Computed values

Mg2SrS3 (space group P-3m1, #164) by PBEsol (remark: without LO-TO splitting) => highest optical phonon frequency at Γ 352 1/cm
Hf2TiS6 (space group P-3m1, #164), -1% (0001) biaxial strain by MACE-MPA-0+D3(BJ) (machine-learned potential) (remark: without LO-TO splitting) => highest optical phonon frequency at Γ 351 1/cm